First-principles data

Task: estimate the DD-PBE0 on HSE06 geometries result for a Ta interstitial in 4H-SiC (space group P6₃mc, #186) (4H, q = 0, S = 1/2, approx. C_3v).
Answer: net spin on all the C atoms 0.31 electrons, net spin on all the Si atoms 0.33 electrons and net spin on all the Ta atoms 0.36 electrons

Task: estimate the DD-PBE0 on HSE06 geometries result for C on O's site next to a vacancy of O in HfO2 (space group Pca21) (charge -1, spin 1/2, on the O site with 3 Hf at a mean 2.10 Å and the O site with 4 Hf at a mean 2.18 Å, about C1 symmetry) (remark: this charge is never the stable one; the electron may be partly the host's own).
Answer: net spin on all the C atoms 0.07 electrons, net spin on all the Hf atoms 0.63 electrons and net spin on all the O atoms 0.30 electrons

Q: What does PBEsol on HSE06 geometries give for C on O's site in MgO (space group Fm-3m) (charge +2, spin 1, about C2v symmetry) (remark: this charge is never the stable one)?
A: The net spin on all the C atoms is 1.24 electrons, the net spin on all the Mg atoms is 0.24 electrons and the net spin on all the O atoms is 0.51 electrons.

Q: What does PBEsol on HSE06 geometries give for Pt on Si's site next to interstitial C in diamond cubic Si (space group Fd-3m) (charge -1, spin 1/2, about Cs symmetry) (remark: another electronic state than HSE06's)?
A: The net spin on all the C atoms is 0.03 electrons, the net spin on all the Pt atoms is 0.09 electrons and the net spin on all the Si atoms is 0.88 electrons.

Q: What does r2SCAN on HSE06 geometries give for C on N's site next to C on Si's site in β-Si3N4 (space group P63/m) (charge +2, spin 1/2, on the N site with 3 Si at a mean 1.73 Å, about Cs symmetry)?
A: The net spin on all the C atoms is 0.76 electrons, the net spin on all the N atoms is 0.19 electrons and the net spin on all the Si atoms is 0.05 electrons.

Task: estimate the DD-PBE0 on HSE06 geometries result for C on O's site in HfZrO4 (space group Pc) (polar orthorhombic phase, Hf and Zr in alternate (001) planes, charge +3, spin 1/2, on the O site with 2 Hf and 2 Zr at a mean 2.19 Å, about C1 symmetry).
Answer: net spin on all the C atoms 0.56 electrons, net spin on all the Hf atoms 0.09 electrons, net spin on all the O atoms 0.26 electrons and net spin on all the Zr atoms 0.09 electrons

Task: estimate the PBEsol on HSE06 geometries result for a C interstitial in monoclinic Ga₂O₃ (q = +3, S = 1/2, approximate Cs symmetry) (remark: this charge is never the stable one).
Answer: net spin on all the C atoms 0.48 electrons, net spin on all the Ga atoms 0.13 electrons and net spin on all the O atoms 0.40 electrons

Q: What does r2SCAN on HSE06 geometries give for a C substitutional on O in alpha-quartz SiO₂ (space group P3₂21, #154) (q = +1, S = 1/2, approximately C1 symmetry) (remark: this charge is never the stable one)?
A: The net spin on all the C atoms is 0.72 electrons, the net spin on all the O atoms is 0.23 electrons and the net spin on all the Si atoms is 0.05 electrons.

Task: estimate the r2SCAN on HSE06 geometries result for N on C's site next to a vacancy of C in C (space group Fd-3m) (charge -1, spin 1, about C3v symmetry).
Answer: net spin on all the C atoms 1.99 electrons and net spin on all the N atoms 0.01 electrons

Task: estimate the PBEsol on HSE06 geometries result for a C substitutional on Si paired with a missing Si atom in zinc-blende SiGe (spin-1/2 center in the ordered alloy, +1 charge state, symmetry close to Cs) (remark: sensitive to the k-mesh).
Answer: net spin on all the C atoms 0.05 electrons, net spin on all the Ge atoms 0.62 electrons and net spin on all the Si atoms 0.33 electrons

Task: estimate the r2SCAN on HSE06 geometries result for a C substitutional on O in tetragonal rutile SnO₂ (defect charge -1, electron spin 1/2, point symmetry close to C_2v).
Answer: net spin on all the C atoms 0.89 electrons, net spin on all the O atoms 0.12 electrons and net spin on all the Sn atoms 0.00 electrons